Simulation summary

## Mg2SSe (I-42d), (110) surface, 8.2 Å film
PBEsol+D3(BJ) results
ionization potential: 6.35 eV

## cubic MgO2 (Pa-3, cubic), Cd at the Mg position, 1 out of 16
DFT (LDA) results
remark: doubtful: it includes the strain energy of another functional's geometry
substitutional energy: 3.91 eV